Calculated properties

Ba₂HfZrS₃O₃ in Cmmm
functional: DFT (PBE)
remark: doubtful: the cell and its end members may not have kept one structure
mixing energy relative to Ba₂HfZrO₆ and Ba₂HfZrS₆ in the P4/mmm structure: 172.2 meV per atom